According to PBEsol on HSE06 geometries, C on O's site next to Mg on Si's site in alpha-quartz SiO2 (space group P3221) (charge 0, spin 1, about C1 symmetry, nucleus: O with 1 C at 1.35 Å, 1 Si at 1.69 Å and 1 Mg at 2.13 Å, 1.35 Å from the atom with the most spin) (remark: the ground state is unsure) has an isotropic ¹⁷O HFCC of -0.97 MHz, a ¹⁷O anisotropic HFCC A<sub>aniso</sub> (A∥ = A<sub>iso</sub> + 2A_aniso) of 8.32 MHz, an oxygen-17 quadrupole coupling constant (QCC) of -8.07 MHz and a Voronoi spin population of the atom of 0.193 electrons.
At the HSE06 hybrid DFT level, a defect pair of a C-for-O substitution and a C-for-O substitution in m-HfO<sub>2</sub> (charge +1, spin 1/2, on the O site with 3 Hf at a mean 2.08 Å and the O site with 3 Hf at a mean 2.08 Å, about C1 symmetry, nucleus: O with 4 Hf at 2.10 to 2.29 Å, 3.63 Å from the atom with the most spin) shows an isotropic ¹⁷O HFCC of -4.88 MHz, a ¹⁷O anisotropic HFCC A<sub>aniso</sub> (A∥ = A<sub>iso</sub> + 2A_aniso) of -1.87 MHz, an oxygen-17 quadrupole coupling constant (QCC) of 0.74 MHz, an asymmetry of the EFG tensor of 0.67, a Voronoi spin population of the atom of 0.016 electrons and a PAW-sphere s spin population of the atom of 0.001 electrons.